Computed values

| crystal | space group | system | theory | remark | result |
|---|---|---|---|---|---|
| gallium mononitride (GaN) | - | H in an interstitial position (H_i) | r²SCAN, against HSE06's band edges | - | donor ionisation energy (EC − ED) 0.51 eV; depth of the defect's deepest level from the nearer band edge 0.51 eV; acceptor charge transition level referenced to the VBM 2.68 eV; formation energy of H_i⁺ at the VBM 0.31 eV |
| NbWB2 | Amm2 | (111) surface | DFT-r2SCAN | on the WB side of (111), next to W | H2 dissociation barrier relative to the adsorbed molecule at the r2SCAN level 0.23 eV |
| Ba15CaCu8O24 | C2, no. 5 | - | DFT-HSE06 | - | mean atomic volume 17 Å³ per atom |
| Nd3Pd5Sn5 | C2/m | (313) surface | DFT-r2SCAN | - | r2SCAN energy change on adsorption of H2O without dissociation -0.98 eV |